DFT results

Calculations on the point defect Bi(Mg)⁰ (site 1 of 3) in Mg5Y6Bi (space group Immm, #71) (24-site supercell) with r2SCAN yield a N(E) within ~0.4 eV of E_F of 0.677 states/eV per atom.
Calculations on the (010) surface of TiCoAs (space group Pnma) (5.5 Å film) with HSE06 yield a N(E) within ~0.2 eV of E_F of 0.630 states/eV per atom.
With HSE06, we obtain for the (0001) surface of VIr3 (space group P63/mmc) (8.6 Å film) a calculated bandgap of 0.00 eV.
Calculations on the point defect As(Si) in CrB-type yttrium monosilicide (space group Cmcm, #63) (1 out of 16) with r2SCAN yield a N(E) within ~0.4 eV of E_F of 0.480 states/eV per atom.